DFT results

formula, symmetry, functional, mean distance from Pb to its 10 nearest neighbours [Å]
Pb3InRu2, Fmmm, DFT (r2SCAN), 3.099